Computed values

yttrium niobate [P21] by PBEsol -> lowest Γ-point phonon frequency excluding acoustic modes (imaginary reported as negative) 115.4 1/cm, mean electronic dielectric constant ε∞ 5.684, long-wavelength index of refraction (isotropic average) 2.384
Ta5NbN6 [P-62m] by PET-OMat-S (machine-learned potential) -> lowest Γ-point phonon frequency excluding acoustic modes (imaginary reported as negative) 152.2 1/cm